Computed values

formula & symmetry & system & functional & remark & M$_{tot}$ per cell [μ_B] & highest spin moment of any atom [μ_B] \\
\hline
zinc-blende ScN & - & neutral scandium vacancy (VSc), 32-atom supercell & PBEsol & - & 3 & 0.436 \\
GeC & Cm & Sb substituting for Ge (site 5 of 5), 1 in 15 & AM05 & doubtful & 0.003 & 0.000 \\
YTaO$_4$ & I$\bar{4}$m2 & neutral oxygen vacancy (VO) (next to 1 Ta and 2 Y), 30-atom supercell & r²SCAN & doubtful & 0.222 & 0.032 \\
MgZnO$_2$ & Cm & iron atom occupying a zinc lattice site (FeZn) (site 2 of 4), 12.5% Fe doping & PBEsol & doubtful: the moment doesn't fit the electron count, so bands are partly filled on this k-mesh & 4.26 & 3.497 \\